With HSE06, we obtain for the (0001) surface of AgCu2 (space group P3112) (13.0 Å film) (remark: doubtful: it includes the strain energy of another functional's geometry) a surface energy γ of 1.0 J/m^2.
With optB88-vdW, we obtain for Fe substituting for Ti in 1T-TiS2 (space group P-3m1) (1 in 9) (remark: doubtful: the moment doesn't fit the electron count, so bands are partly filled on this k-mesh) a total spin moment per cell of 1.803 Bohr magnetons and a largest local spin magnetic moment μ_spin of 1.803 Bohr magnetons.
With OFR2, we obtain for a neutral Sc vacancy in ScAl2Si (space group I-4m2) (36-atom cell, from the pure elements) (remark: doubtful: it includes the strain energy of another functional's geometry) a defect formation energy of 2.1 eV.
Calculations on orthorhombic CuRhSnSe4 (space group #74) with TPSSh yield a calculated largest energy gap near the Fermi level of 0.747 eV and a calculated energy of the lowest unoccupied state relative to the highest occupied state of 0.747 eV.
With PET-OMAD-S+D3(BJ) (machine-learned potential), we obtain for Tl3Al2GaSe4Te2 (space group Cm) a volume of 28 A^3/atom.
With HSE06, we obtain for a (11-20) thin film of Ta4SnC2P (~8 Å thick, indexed on the ordered crystal's axes, outermost Sn replaced by Ge) an electron work function of 4.2 eV.
Calculations on a (110)-oriented surface of cubic K2NaZnF6 (space group #225) (film thickness 5.9 Å) with HSE06 yield an electron work function of 8.3 eV.
Calculations on a two-dimensional (2D) nanosheet of ZrTiSnS6 with r2SCAN yield an ionization potential of 6.8 eV.